Calculated properties

When α-quartz-type gallium orthoarsenate is calculated with HSE06, the calculated energy gap is 5.44 eV.
When AgIn₃P₂Te₂ (No. 115) is calculated with evGW0, the calculated energy gap is 0.79 eV.
When Ca₂GaSbN₄ (No. 31) is calculated with r2SCAN, the calculated energy gap is 1.36 eV.
When MnIrO₄ (No. 65) is calculated with HSE06, the calculated energy gap is 0.00 eV.